Relaxed structures from a DFT study of interstitial F at the Si core of the basal 90° Shockley partial in SiC (P63mc)

They can include metastable forms and reference structures, such as a clean host or a free molecule. Learned potentials proposed many of the starting structures, and made any amorphous part.

The defect in the dipole's cell (C448FSi448, charge +1), relaxed in r2SCAN:
897
Lattice="19.5527 -20.1928 -1.5565 17.7566 20.1928 1.5522 0 0 12.3107" pbc="T T T"
Si 8.973 -2.389 -0.185
C 8.89 -5.508 -0.064
C 17.588 -17.965 -0.015
Si 19.38 -17.342 -0.01
C 19.46 -15.449 -0.011
Si 15.945 -14.795 -0.013
Si 21.249 -14.823 -0.012
C 15.972 -12.906 -0.012
C 21.286 -12.92 -0.013
Si 14.208 -12.276 -0.013
Si 19.515 -12.287 -0.012
Si 24.855 -12.309 -0.02
C 14.205 -10.404 -0.013
C 19.522 -10.395 -0.011
C 24.867 -10.395 -0.014
Si 12.429 -9.793 -0.015
Si 17.743 -9.766 -0.011
Si 23.085 -9.755 -0.012
Si 28.434 -9.76 -0.017
C 12.41 -7.921 -0.02
C 17.719 -7.874 -0.01
C 23.077 -7.843 -0.009
C 28.443 -7.828 -0.011
Si 8.883 -7.357 -0.036
Si 14.169 -7.285 -0.012
Si 19.488 -7.243 -0.009
Si 24.859 -7.199 -0.007
Si 30.238 -7.206 -0.018
C 14.127 -5.409 -0.009
C 19.432 -5.352 -0.006
C 24.829 -5.284 -0.001
C 30.264 -5.287 -0.023
Si 10.643 -4.89 -0.019
Si 5.411 -4.815 -0.022
Si 15.87 -4.751 -0.005
Si 21.196 -4.711 -0.004
Si 32.088 -4.691 -0.013
Si 26.619 -4.618 0.028
C 10.651 -3.059 -0.009
C 5.494 -2.929 -0.019
C 15.768 -2.859 0.003
C 21.075 -2.815 -0.002
C 32.172 -2.784 -0.018
Si 13.982 -2.256 0.004
Si 3.795 -2.24 0.01
Si 19.251 -2.2 0.001
Si 24.636 -2.117 0.017
Si 30.385 -2.111 -0.031
C 13.776 -0.368 0.028
C 19.028 -0.315 0.011
C 36.025 -0.305 -0.003
C 26.563 -2.678 0.084
C 4.061 -0.347 0.071
Si 5.936 0.242 0.122
Si 11.984 0.228 0.071
Si 27.166 0.534 0.348
Si 9.403 0.203 1.201
C 8.073 -3.031 1.363
Si 25.075 0.532 1.408
C 8.966 2.095 1.413
C 20.24 -17.98 1.532
C 22.124 -15.465 1.529
C 16.811 -15.432 1.526
Si 23.924 -14.85 1.521
Si 18.591 -14.807 1.526
C 13.327 -12.885 1.527
C 18.626 -12.912 1.526
C 23.956 -12.937 1.521
Si 16.86 -12.281 1.526
Si 22.181 -12.294 1.525
C 11.549 -10.415 1.525
C 16.86 -10.399 1.526
C 22.192 -10.393 1.527
C 27.541 -10.406 1.522
Si 9.772 -9.812 1.522
Si 15.084 -9.778 1.526
Si 20.409 -9.762 1.528
Si 25.762 -9.754 1.525
C 9.764 -7.948 1.51
C 15.061 -7.896 1.525
C 20.391 -7.862 1.53
C 25.763 -7.829 1.53
Si 11.528 -7.329 1.525
Si 16.822 -7.259 1.529
Si 22.167 -7.227 1.53
Si 27.551 -7.188 1.533
C 6.258 -5.46 1.515
C 11.508 -5.468 1.529
C 16.768 -5.374 1.533
C 22.117 -5.331 1.533
C 27.558 -5.265 1.543
Si 8.03 -4.88 1.457
Si 13.239 -4.79 1.53
Si 18.521 -4.729 1.534
Si 23.89 -4.677 1.536
Si 29.389 -4.658 1.531
C 2.895 -2.873 1.541
C 13.164 -2.899 1.542
C 18.403 -2.836 1.538
C 23.771 -2.779 1.541
C 29.459 -2.759 1.531
Si 6.375 -2.36 1.526
Si 11.393 -2.313 1.526
Si 16.599 -2.219 1.544
Si 21.929 -2.178 1.538
Si 33.127 -2.175 1.526
C 21.68 -0.295 1.539
C 33.37 -0.282 1.502
Si 19.874 0.328 1.546
Si 35.175 0.336 1.524
Si 29.938 0.396 1.515
C 19.716 2.221 1.545
Si 5.186 2.797 1.544
Si 10.748 2.757 1.515
Si 16.142 2.823 1.547
Si 21.458 2.867 1.542
Si 31.868 2.894 1.54
C 5.252 4.698 1.535
C 10.686 4.66 1.531
C 16.061 4.713 1.543
C 21.391 4.749 1.546
C 31.925 4.778 1.541
Si 7.058 5.309 1.508
Si 12.466 5.316 1.54
Si 17.83 5.357 1.544
Si 23.141 5.404 1.549
Si 28.428 5.456 1.544
C 7.079 7.232 1.526
C 12.442 7.227 1.541
C 17.795 7.251 1.543
C 23.117 7.28 1.546
C 28.426 7.317 1.54
Si 10.654 7.855 1.538
Si 16.01 7.87 1.543
Si 21.339 7.888 1.544
Si 26.651 7.912 1.545
C 10.658 9.774 1.541
C 16.007 9.764 1.544
C 21.329 9.763 1.542
C 26.643 9.771 1.537
Si 14.23 10.402 1.544
Si 19.558 10.395 1.543
Si 24.867 10.38 1.539
C 24.866 12.246 1.534
C 14.254 12.308 1.547
C 19.574 12.285 1.544
Si 16.044 12.928 1.546
Si 21.349 12.897 1.541
C 16.101 14.822 1.549
C 21.392 14.778 1.542
Si 17.898 15.448 1.549
Si 27.665 -2.098 1.598
C 11.151 -0.423 1.592
C 1.355 -0.318 1.551
C 16.374 -0.333 1.562
Si 3.16 0.302 1.567
Si 14.556 0.284 1.585
C 3.359 2.194 1.551
C 14.373 2.177 1.551
C 30.089 2.287 1.554
C 24.912 2.383 1.551
Si 26.664 2.989 1.592
C 26.666 4.841 1.569
C 18.013 17.344 1.556
Si 16.267 17.993 1.553
C 28.163 -0.24 1.719
C 6.747 -0.525 1.758
C 8.278 -0.529 2.472
Si 8.808 -2.36 2.906
Si 8.882 -7.344 3.045
C 8.879 -5.484 3.02
Si 10.617 -4.835 3.049
Si 24.679 -2.121 3.048
C 24.41 -0.234 3.017
C 30.823 -0.248 3.012
Si 32.577 0.362 3.05
Si 7.942 2.719 2.972
C 7.955 4.643 3.026
C 17.586 -17.964 3.063
Si 19.378 -17.34 3.068
C 19.458 -15.447 3.066
Si 15.958 -14.78 3.066
Si 21.247 -14.821 3.065
C 15.979 -12.897 3.066
C 21.285 -12.919 3.064
Si 14.211 -12.278 3.067
Si 19.514 -12.287 3.066
Si 24.857 -12.311 3.058
C 14.207 -10.407 3.066
C 19.521 -10.395 3.067
C 24.868 -10.397 3.064
Si 12.432 -9.799 3.064
Si 17.742 -9.767 3.066
Si 23.086 -9.756 3.066
Si 28.434 -9.76 3.064
C 12.417 -7.931 3.059
C 17.719 -7.875 3.068
C 23.077 -7.843 3.069
C 28.444 -7.829 3.072
Si 14.171 -7.286 3.063
Si 19.487 -7.244 3.069
Si 24.859 -7.2 3.069
Si 30.238 -7.207 3.074
C 14.13 -5.41 3.065
C 19.431 -5.354 3.072
C 24.832 -5.287 3.071
C 30.267 -5.288 3.082
Si 5.412 -4.821 3.064
Si 15.869 -4.749 3.072
Si 21.194 -4.712 3.071
Si 32.095 -4.698 3.073
Si 26.623 -4.625 3.072
C 5.5 -2.943 3.073
C 10.574 -2.94 3.056
C 15.763 -2.856 3.08
C 21.071 -2.819 3.072
C 32.189 -2.801 3.078
C 26.571 -2.689 3.071
Si 3.79 -2.249 3.08
Si 13.973 -2.25 3.087
Si 19.25 -2.202 3.076
Si 30.42 -2.115 3.067
C 3.978 -0.351 3.11
C 13.689 -0.368 3.141
C 19.025 -0.318 3.072
C 36.015 -0.303 3.072
Si 5.769 0.239 3.146
Si 0.516 0.321 3.092
Si 17.227 0.311 3.086
Si 22.539 0.362 3.051
C 6.071 2.131 3.067
C 11.657 2.119 3.087
C 17.06 2.204 3.083
C 22.349 2.247 3.084
C 32.719 2.255 3.073
C 27.533 2.371 3.139
Si 2.495 2.831 3.092
Si 13.445 2.783 3.09
Si 18.811 2.846 3.079
Si 24.064 2.932 3.096
Si 34.497 2.872 3.074
Si 29.287 3 3.086
C 13.373 4.681 3.081
C 18.734 4.731 3.081
C 24.028 4.799 3.099
C 29.303 4.848 3.08
Si 9.758 5.28 3.065
Si 15.151 5.336 3.083
Si 20.492 5.376 3.081
Si 25.781 5.442 3.102
Si 31.076 5.436 3.079
C 9.758 7.209 3.075
C 15.12 7.239 3.082
C 20.46 7.262 3.082
C 25.769 7.305 3.089
Si 7.979 7.864 3.069
Si 13.331 7.861 3.082
Si 18.679 7.879 3.082
Si 23.993 7.902 3.084
Si 29.312 7.916 3.08
C 13.332 9.768 3.083
C 18.672 9.764 3.082
C 23.983 9.766 3.079
Si 11.554 10.419 3.081
Si 16.899 10.399 3.082
Si 22.211 10.389 3.08
C 11.571 12.345 3.084
C 16.921 12.296 3.084
C 22.218 12.267 3.08
Si 13.37 12.95 3.083
Si 18.702 12.916 3.084
Si 23.991 12.865 3.073
C 18.758 14.806 3.086
C 13.416 14.851 3.084
Si 20.544 15.425 3.084
Si 15.229 15.465 3.087
C 15.336 17.365 3.088
Si 18.92 17.978 3.094
Si 11.812 0.218 3.188
Si 27.878 0.561 3.411
Si 8.339 0.212 4.293
C 8.059 -3.01 4.496
Si 30 0.544 4.475
C 8.795 2.081 4.503
C 20.239 -17.978 4.606
C 22.124 -15.463 4.603
C 16.812 -15.433 4.605
Si 18.592 -14.808 4.606
Si 23.923 -14.848 4.596
C 13.323 -12.892 4.606
C 18.626 -12.912 4.605
C 23.956 -12.936 4.597
Si 16.861 -12.28 4.606
Si 22.181 -12.294 4.602
C 11.549 -10.417 4.603
C 16.861 -10.398 4.606
C 22.192 -10.392 4.605
C 27.54 -10.407 4.599
Si 9.773 -9.813 4.598
Si 15.085 -9.776 4.604
Si 20.41 -9.761 4.606
Si 25.762 -9.753 4.603
C 9.765 -7.951 4.583
C 15.061 -7.893 4.604
C 20.393 -7.859 4.608
C 25.762 -7.827 4.608
Si 11.527 -7.326 4.589
Si 16.822 -7.258 4.607
Si 22.169 -7.223 4.608
Si 27.547 -7.18 4.612
C 6.259 -5.466 4.597
C 11.506 -5.462 4.582
C 16.768 -5.373 4.61
C 22.124 -5.322 4.61
C 27.538 -5.242 4.623
Si 8.021 -4.871 4.556
Si 13.245 -4.801 4.604
Si 18.521 -4.728 4.611
Si 23.902 -4.67 4.608
Si 29.346 -4.611 4.608
C 2.897 -2.868 4.621
C 13.178 -2.921 4.614
C 18.403 -2.835 4.615
C 23.805 -2.761 4.602
C 29.345 -2.627 4.606
Si 11.412 -2.366 4.626
Si 6.379 -2.301 4.608
Si 16.601 -2.219 4.618
Si 21.934 -2.178 4.602
Si 33.143 -2.176 4.605
C 1.368 -0.318 4.64
C 16.392 -0.332 4.625
C 21.657 -0.298 4.566
C 33.383 -0.283 4.597
Si 14.583 0.286 4.641
Si 19.859 0.328 4.597
Si 35.179 0.337 4.612
Si 25.102 0.406 4.617
C 3.373 2.188 4.634
C 14.39 2.18 4.623
C 19.707 2.22 4.616
C 24.957 2.293 4.635
C 30.153 2.393 4.617
Si 10.679 2.685 4.599
Si 5.206 2.782 4.627
Si 16.15 2.825 4.621
Si 21.444 2.871 4.613
Si 31.908 2.94 4.614
C 10.653 4.62 4.61
C 5.259 4.688 4.615
C 16.066 4.714 4.62
C 21.386 4.752 4.62
C 26.665 4.825 4.646
C 31.946 4.809 4.617
Si 7.065 5.295 4.588
Si 12.449 5.296 4.617
Si 17.832 5.358 4.62
Si 23.133 5.417 4.623
Si 28.429 5.446 4.626
C 7.082 7.224 4.604
C 12.434 7.216 4.618
C 17.797 7.252 4.621
C 23.112 7.287 4.623
C 28.426 7.31 4.621
Si 10.652 7.855 4.614
Si 16.011 7.871 4.62
Si 21.336 7.89 4.621
Si 26.651 7.91 4.625
C 10.658 9.774 4.618
C 16.007 9.765 4.621
C 21.327 9.765 4.62
C 26.643 9.768 4.615
Si 14.23 10.404 4.62
Si 19.557 10.396 4.621
Si 24.868 10.381 4.616
C 14.254 12.311 4.622
C 19.573 12.284 4.622
C 24.867 12.25 4.611
Si 16.044 12.929 4.623
Si 21.348 12.896 4.62
C 16.101 14.824 4.624
C 21.392 14.776 4.621
Si 17.898 15.449 4.626
C 18.012 17.348 4.631
Si 16.264 17.993 4.628
Si 27.389 -2.089 4.66
C 6.596 -0.404 4.688
Si 3.187 0.297 4.667
Si 26.671 2.972 4.657
C 11.02 -0.536 4.836
C 26.894 -0.238 4.775
C 9.48 -0.557 5.513
Si 8.973 -2.389 5.971
C 17.592 -17.964 6.141
Si 19.382 -17.341 6.146
C 19.461 -15.448 6.144
Si 15.95 -14.791 6.143
Si 21.25 -14.822 6.144
C 15.974 -12.904 6.143
C 21.287 -12.919 6.142
Si 14.209 -12.276 6.143
Si 19.516 -12.287 6.143
Si 24.855 -12.309 6.136
C 14.205 -10.404 6.142
C 19.522 -10.394 6.144
C 24.867 -10.395 6.141
Si 12.429 -9.794 6.141
Si 17.744 -9.765 6.144
Si 23.085 -9.755 6.144
Si 28.434 -9.761 6.139
C 12.411 -7.921 6.136
C 17.72 -7.873 6.145
C 23.077 -7.841 6.147
C 28.445 -7.829 6.146
Si 8.883 -7.357 6.12
Si 14.17 -7.285 6.143
Si 19.488 -7.242 6.147
Si 24.859 -7.198 6.147
Si 30.239 -7.21 6.137
C 8.89 -5.508 6.092
C 14.127 -5.409 6.147
C 19.433 -5.35 6.149
C 30.269 -5.292 6.131
Si 10.643 -4.89 6.136
Si 5.411 -4.815 6.134
Si 15.87 -4.75 6.15
Si 21.196 -4.707 6.148
Si 32.092 -4.694 6.142
C 10.651 -3.059 6.146
C 5.494 -2.929 6.136
C 21.076 -2.809 6.146
C 32.18 -2.787 6.136
Si 30.401 -2.114 6.125
C 36.024 -0.304 6.147
C 24.17 -0.245 6.101
C 30.698 -0.219 6.071
Si 22.413 0.356 6.104
Si 32.541 0.374 6.115
C 11.684 2.12 6.142
Si 7.953 2.723 6.09
Si 24.046 2.944 6.142
C 7.958 4.646 6.125
Si 9.758 5.283 6.144
Si 7.979 7.864 6.146
C 24.831 -5.28 6.153
Si 26.624 -4.619 6.184
C 15.768 -2.859 6.158
C 26.572 -2.68 6.241
Si 13.982 -2.256 6.159
Si 3.795 -2.24 6.166
Si 19.252 -2.198 6.151
Si 24.629 -2.122 6.172
C 13.777 -0.368 6.184
C 4.06 -0.347 6.226
C 19.035 -0.312 6.152
Si 11.984 0.228 6.226
Si 0.511 0.323 6.166
Si 17.221 0.311 6.166
C 6.101 2.14 6.183
C 17.056 2.204 6.163
C 22.326 2.251 6.151
C 27.529 2.328 6.212
C 32.716 2.259 6.151
Si 2.492 2.834 6.166
Si 13.458 2.795 6.154
Si 18.809 2.843 6.159
Si 34.499 2.871 6.156
Si 29.302 2.958 6.175
C 13.378 4.688 6.156
C 18.733 4.729 6.16
C 24.02 4.8 6.159
C 29.297 4.817 6.167
Si 15.154 5.339 6.157
Si 20.491 5.375 6.16
Si 25.779 5.434 6.176
Si 31.073 5.427 6.159
C 9.759 7.212 6.152
C 15.122 7.24 6.158
C 20.46 7.261 6.16
C 25.768 7.298 6.166
Si 13.332 7.859 6.156
Si 18.679 7.879 6.16
Si 23.992 7.9 6.162
Si 29.31 7.915 6.159
C 13.334 9.765 6.158
C 18.672 9.764 6.16
C 23.984 9.764 6.156
Si 11.557 10.413 6.158
Si 16.898 10.398 6.16
Si 22.211 10.388 6.158
C 11.577 12.331 6.161
C 16.921 12.297 6.161
C 22.218 12.266 6.157
Si 13.373 12.946 6.163
Si 18.702 12.917 6.161
Si 23.992 12.862 6.152
C 13.424 14.847 6.165
C 18.758 14.807 6.163
Si 20.544 15.428 6.163
Si 15.233 15.464 6.165
C 15.345 17.362 6.167
Si 18.921 17.979 6.174
Si 5.936 0.242 6.278
Si 27.531 0.515 6.351
F 26.183 0.028 7.436
Si 9.403 0.203 7.356
C 8.072 -3.031 7.518
Si 8.03 -4.88 7.612
C 8.966 2.095 7.568
C 20.24 -17.98 7.688
C 22.124 -15.465 7.684
C 16.814 -15.431 7.682
Si 18.593 -14.806 7.682
Si 23.924 -14.85 7.677
C 13.326 -12.886 7.681
C 18.627 -12.911 7.682
C 23.956 -12.937 7.677
Si 16.86 -12.28 7.682
Si 22.182 -12.294 7.681
C 11.548 -10.418 7.679
C 16.861 -10.398 7.682
C 22.192 -10.392 7.682
C 27.541 -10.406 7.678
Si 9.772 -9.812 7.677
Si 15.085 -9.778 7.682
Si 20.41 -9.761 7.684
Si 25.762 -9.753 7.68
C 9.764 -7.949 7.665
C 15.062 -7.895 7.681
C 20.391 -7.86 7.685
C 25.764 -7.827 7.685
Si 11.528 -7.329 7.68
Si 16.823 -7.258 7.684
Si 22.166 -7.226 7.686
Si 27.552 -7.188 7.689
C 6.258 -5.46 7.67
C 11.508 -5.468 7.684
C 16.77 -5.372 7.688
C 22.116 -5.327 7.688
C 27.563 -5.263 7.7
Si 13.239 -4.79 7.685
Si 18.522 -4.727 7.689
Si 23.889 -4.678 7.69
Si 29.4 -4.668 7.687
C 2.894 -2.873 7.696
C 13.164 -2.899 7.697
C 18.405 -2.833 7.692
C 23.763 -2.777 7.693
C 29.488 -2.776 7.688
Si 6.374 -2.36 7.681
Si 11.393 -2.313 7.681
Si 16.601 -2.218 7.698
Si 21.918 -2.175 7.691
Si 33.134 -2.176 7.682
Si 27.713 -2.106 7.749
C 11.151 -0.423 7.747
C 1.353 -0.318 7.705
C 16.379 -0.332 7.715
C 21.656 -0.287 7.689
C 33.382 -0.281 7.656
Si 3.159 0.302 7.723
Si 14.558 0.284 7.739
Si 19.856 0.331 7.697
Si 35.183 0.337 7.679
Si 30.05 0.397 7.691
Si 24.657 0.559 7.663
C 3.359 2.194 7.706
C 14.374 2.177 7.706
C 19.707 2.222 7.699
C 30.115 2.291 7.71
C 24.888 2.357 7.707
Si 5.186 2.797 7.699
Si 10.749 2.757 7.671
Si 16.142 2.823 7.702
Si 21.444 2.871 7.699
Si 31.887 2.902 7.698
C 5.251 4.699 7.691
C 10.686 4.66 7.686
C 16.062 4.713 7.698
C 21.387 4.75 7.701
C 26.657 4.805 7.718
C 31.931 4.783 7.697
Si 7.058 5.309 7.664
Si 12.466 5.316 7.695
Si 17.83 5.357 7.699
Si 23.136 5.406 7.705
Si 28.423 5.445 7.702
C 7.079 7.232 7.682
C 12.443 7.227 7.696
C 17.795 7.25 7.699
C 23.115 7.279 7.701
C 28.421 7.308 7.696
Si 10.654 7.854 7.693
Si 16.01 7.87 7.698
Si 21.337 7.888 7.699
Si 26.649 7.91 7.701
C 10.659 9.774 7.696
C 16.007 9.764 7.699
C 21.329 9.763 7.697
C 26.643 9.769 7.692
Si 14.23 10.401 7.699
Si 19.557 10.395 7.698
Si 24.867 10.379 7.694
C 24.866 12.245 7.69
C 14.254 12.308 7.701
C 19.574 12.285 7.699
Si 16.044 12.928 7.701
Si 21.349 12.896 7.697
C 16.101 14.822 7.703
C 21.392 14.778 7.698
Si 17.898 15.448 7.704
C 18.013 17.344 7.71
Si 16.268 17.993 7.706
C 28.331 -0.243 7.839
Si 26.666 2.947 7.762
C 6.747 -0.525 7.914
C 8.278 -0.529 8.627
Si 8.808 -2.36 9.061
Si 7.942 2.719 9.127
C 17.587 -17.964 9.222
Si 19.378 -17.34 9.225
C 19.458 -15.447 9.222
Si 15.956 -14.781 9.221
Si 21.247 -14.821 9.221
C 15.979 -12.898 9.221
C 21.285 -12.919 9.22
Si 14.211 -12.278 9.222
Si 19.514 -12.287 9.221
Si 24.857 -12.31 9.213
C 14.207 -10.407 9.221
C 19.521 -10.395 9.222
C 24.868 -10.396 9.219
Si 12.432 -9.799 9.218
Si 17.742 -9.767 9.222
Si 23.086 -9.755 9.221
Si 28.434 -9.759 9.219
C 12.417 -7.931 9.214
C 17.719 -7.874 9.223
C 23.078 -7.841 9.224
C 28.444 -7.828 9.229
Si 8.882 -7.344 9.2
Si 14.172 -7.286 9.218
Si 19.487 -7.242 9.225
Si 24.86 -7.197 9.224
Si 30.24 -7.209 9.232
C 8.879 -5.484 9.175
C 14.131 -5.409 9.22
C 19.432 -5.352 9.228
C 24.833 -5.281 9.225
C 30.271 -5.292 9.241
Si 5.412 -4.821 9.22
Si 10.617 -4.835 9.204
Si 15.87 -4.748 9.227
Si 21.194 -4.71 9.228
Si 32.099 -4.702 9.23
Si 26.624 -4.614 9.225
C 5.499 -2.943 9.228
C 10.574 -2.94 9.211
C 15.765 -2.855 9.235
C 21.07 -2.814 9.231
C 32.201 -2.806 9.235
C 26.574 -2.665 9.217
Si 3.79 -2.249 9.236
Si 13.973 -2.249 9.242
Si 19.249 -2.199 9.234
Si 24.651 -2.128 9.209
Si 30.438 -2.117 9.228
C 19.025 -0.314 9.235
C 30.875 -0.253 9.193
C 36.014 -0.303 9.231
C 24.258 -0.248 9.227
Si 0.516 0.321 9.249
Si 17.227 0.311 9.244
Si 32.608 0.362 9.218
C 6.071 2.131 9.222
C 11.657 2.119 9.242
C 17.058 2.204 9.239
C 22.33 2.249 9.245
C 32.729 2.256 9.233
Si 2.495 2.831 9.248
Si 13.446 2.783 9.246
Si 18.808 2.846 9.238
Si 34.503 2.873 9.232
Si 29.294 2.994 9.244
C 7.955 4.643 9.181
C 13.373 4.681 9.236
C 18.733 4.731 9.238
C 29.303 4.843 9.234
Si 9.758 5.28 9.22
Si 15.151 5.336 9.238
Si 20.49 5.376 9.24
Si 31.076 5.435 9.235
C 9.758 7.21 9.23
C 15.12 7.239 9.237
C 20.46 7.262 9.238
C 25.769 7.296 9.241
Si 7.979 7.864 9.225
Si 13.331 7.86 9.237
Si 18.679 7.879 9.237
Si 23.992 7.899 9.239
Si 29.31 7.913 9.235
C 13.332 9.767 9.238
C 18.672 9.764 9.237
C 23.984 9.764 9.234
Si 11.554 10.418 9.236
Si 16.898 10.398 9.238
Si 22.211 10.388 9.236
C 11.572 12.343 9.24
C 16.921 12.296 9.239
C 22.218 12.267 9.235
Si 13.371 12.948 9.239
Si 18.702 12.917 9.239
Si 23.991 12.865 9.228
C 13.419 14.849 9.24
C 18.758 14.806 9.241
Si 20.543 15.425 9.239
Si 15.231 15.465 9.242
C 15.34 17.364 9.243
Si 18.919 17.978 9.249
C 3.977 -0.351 9.265
C 13.691 -0.367 9.296
Si 5.769 0.239 9.301
Si 11.813 0.219 9.343
Si 22.44 0.357 9.259
C 27.54 2.355 9.294
Si 24.048 2.939 9.273
C 24.022 4.798 9.254
Si 25.78 5.431 9.257
Si 27.924 0.552 9.576
Si 8.339 0.212 10.448
Si 29.999 0.534 10.631
C 9.765 -7.951 10.738
Si 11.527 -7.326 10.744
C 11.506 -5.462 10.737
Si 8.021 -4.871 10.711
C 8.059 -3.01 10.651
C 8.795 2.081 10.658
Si 7.065 5.295 10.743
C 20.239 -17.978 10.762
C 22.124 -15.463 10.758
C 16.809 -15.435 10.76
Si 18.59 -14.809 10.762
Si 23.923 -14.848 10.752
C 13.324 -12.893 10.761
C 18.625 -12.913 10.761
C 23.956 -12.936 10.752
Si 16.86 -12.281 10.761
Si 22.181 -12.294 10.757
C 11.549 -10.415 10.757
C 16.86 -10.398 10.761
C 22.192 -10.392 10.76
C 27.54 -10.407 10.754
Si 9.773 -9.813 10.752
Si 15.085 -9.776 10.759
Si 20.41 -9.761 10.761
Si 25.762 -9.752 10.758
C 15.061 -7.893 10.759
C 20.392 -7.859 10.763
C 25.762 -7.825 10.763
Si 16.822 -7.258 10.762
Si 22.169 -7.224 10.763
Si 27.546 -7.176 10.766
C 6.259 -5.466 10.752
C 16.768 -5.373 10.765
C 22.122 -5.324 10.766
C 27.536 -5.235 10.776
Si 13.245 -4.801 10.759
Si 18.521 -4.728 10.767
Si 23.9 -4.673 10.767
Si 29.344 -4.605 10.762
C 2.897 -2.867 10.776
C 13.178 -2.921 10.769
C 18.404 -2.835 10.772
C 23.799 -2.77 10.765
C 29.343 -2.625 10.756
Si 11.412 -2.366 10.781
Si 6.378 -2.301 10.764
Si 16.602 -2.218 10.775
Si 21.929 -2.179 10.77
Si 33.145 -2.177 10.766
Si 27.379 -2.062 10.819
C 6.595 -0.404 10.843
C 1.368 -0.318 10.797
C 16.392 -0.332 10.783
C 21.633 -0.301 10.775
C 33.388 -0.284 10.771
Si 3.187 0.297 10.822
Si 14.583 0.286 10.797
Si 19.848 0.328 10.777
Si 35.181 0.337 10.776
Si 25.086 0.393 10.764
C 3.373 2.188 10.79
C 14.389 2.18 10.78
C 19.703 2.221 10.778
C 24.953 2.286 10.785
C 30.151 2.386 10.774
Si 10.679 2.685 10.754
Si 5.206 2.782 10.783
Si 16.15 2.825 10.779
Si 21.441 2.872 10.783
Si 31.905 2.936 10.772
Si 26.672 2.963 10.823
C 10.653 4.62 10.766
C 5.259 4.688 10.771
C 16.066 4.714 10.776
C 21.385 4.752 10.779
C 26.663 4.821 10.797
C 31.945 4.807 10.772
Si 12.449 5.296 10.772
Si 17.832 5.358 10.777
Si 23.132 5.417 10.785
Si 28.428 5.442 10.783
C 7.081 7.224 10.759
C 12.435 7.216 10.773
C 17.797 7.252 10.776
C 23.113 7.287 10.778
C 28.426 7.308 10.776
Si 10.652 7.855 10.77
Si 16.011 7.871 10.776
Si 21.336 7.89 10.777
Si 26.651 7.907 10.778
C 10.658 9.774 10.774
C 16.007 9.765 10.776
C 21.327 9.765 10.775
C 26.643 9.766 10.769
Si 14.23 10.404 10.776
Si 19.557 10.396 10.776
Si 24.868 10.381 10.771
C 24.867 12.25 10.766
C 14.254 12.311 10.778
C 19.573 12.284 10.777
Si 16.044 12.929 10.778
Si 21.348 12.896 10.775
C 16.101 14.823 10.78
C 21.391 14.776 10.776
Si 17.898 15.449 10.781
C 18.012 17.348 10.787
Si 16.265 17.993 10.785
C 26.88 -0.228 10.909
C 11.02 -0.536 10.991
C 9.48 -0.557 11.668
C 30.659 -0.219 12.235
Si 7.953 2.723 12.246
C 24.219 -0.26 12.271
Si 0.512 0.322 12.324
Si 17.219 0.31 12.329
Si 22.469 0.351 12.299
Si 32.516 0.37 12.281
C 6.102 2.14 12.339
C 11.684 2.12 12.297
C 17.056 2.203 12.321
C 22.338 2.246 12.31
C 32.708 2.256 12.309
Si 2.492 2.834 12.322
Si 13.457 2.795 12.309
Si 18.81 2.843 12.319
Si 24.058 2.934 12.312
Si 29.275 2.945 12.326
Si 34.493 2.868 12.313
C 7.958 4.646 12.281
C 13.378 4.688 12.311
C 18.734 4.73 12.317
C 24.025 4.799 12.313
C 29.295 4.815 12.32
Si 9.758 5.283 12.3
Si 15.154 5.339 12.313
Si 20.492 5.375 12.319
Si 25.781 5.438 12.331
Si 31.068 5.424 12.313
C 9.759 7.212 12.307
C 15.122 7.24 12.314
C 20.46 7.262 12.316
C 25.769 7.302 12.319
Si 7.979 7.864 12.302
Si 13.332 7.86 12.311
Si 18.679 7.879 12.316
Si 23.993 7.901 12.317
Si 29.312 7.917 12.313
C 13.334 9.765 12.313
C 18.672 9.764 12.315
C 23.984 9.765 12.311
Si 11.556 10.413 12.314
Si 16.898 10.399 12.316
Si 22.211 10.388 12.313
C 11.578 12.331 12.318
C 16.921 12.297 12.317
C 22.218 12.266 12.313
Si 13.373 12.946 12.319
Si 18.702 12.917 12.317
Si 23.992 12.862 12.307
C 13.424 14.846 12.323
C 18.758 14.807 12.319
Si 20.544 15.428 12.318
Si 15.233 15.463 12.321
C 15.347 17.362 12.325
Si 18.921 17.979 12.33
C 27.517 2.348 12.374
